Calculated properties

| compound | symmetry | case | method | lowest zone-centre optic mode frequency (negative when imaginary) [1/cm] |
|---|---|---|---|---|
| SnSSe | - | sheet, on the lattice of PtSSe | r²SCAN | 141.0 |
| full-Heusler AlFe2V | - | ε_biax = +2% in the (110) plane | WC | 235.7 |
| In3PAs2 | P3m1, trigonal | - | GFN1-xTB (tight binding) | 19.37 |
| GeSi3 | P3m1, trigonal | ε_biax = -1% in the (10-10) plane | SevenNet-0 (machine-learned potential) | 113.3 |
| GaScCu2O4 | P-3m1, trigonal | - | SevenNet-l3i5 (machine-learned potential) | 53.07 |
| MoSe2 | - | 2D form | Stillinger-Weber (force field) | 166.7 |
| ZnCdSe2 | R3m, rhombohedral | - | LDA | 29.03 |
| CuRu2 | Fm-3m, cubic | in the unit cell of Al2Cu | PET-OMat-S (machine-learned potential) | 66.08 |